First-principles data

We ran rev-vdW-DF2 on N2 adsorbed on the (010) surface of ScSi with mixed Sc/Si termination (lattice parameters c < a < b) and found that its nearest-neighbour N_ads–Sc_surf distance is 2.19 Å and its internal N-N bond length of the adsorbate is 1.18 Å.
When HN(CH3)2 on Al/Sc-terminated Al3Sc(111) is calculated with rev-vdW-DF2, the nearest-neighbour N_ads–Sc_surf distance is 2.41 Å and the C–N bond length in the adsorbate is 1.48 Å.